{"compound": "Ba2SnPbO6", "space_group": "Fm-3m, No. 225", "method": "r²SCAN+D3(BJ)", "remark": "doubtful: it includes the strain energy of another functional's geometry", "energy of mixing from BaSnO3 and BaPbO3 in the Pm-3m structure [meV/atom]": 1.942}